Computed values

* Cd2Mg4SSe2Te3 (Cm, monoclinic): PBE+D3(BJ) alloy formation enthalpy from the Cm parent compounds Cd6SSe2Te3 and Mg6SSe2Te3 10.58 meV atom⁻¹